Simulation summary

crystal & space group & system & method & remark & result \\
\hline
rhombohedral PdPtS$_2$ & R3m & - & rev-vdW-DF2 & without LO-TO splitting & highest-frequency Γ mode without LO–TO splitting 304 cm-1 \\
Ga6P3As2Sb & Cm & +1% biaxial strain in the (010) plane & PBEsol & - & d$_{max}$ from P to its first coordination shell 2.433 Å; strain component in the direction normal to (010) -0.520 % \\
monoclinic Zr$_2$GeSiO$_8$ & C2/m & - & LAK & - & formation energy from the elements -2.92 eV atom⁻¹ \\
orthorhombic NbCr$_2$Si$_6$ & C222 & - & PBE & - & average DOS within approximately ±0.2 eV of the Fermi level 0.445 states/eV per atom \\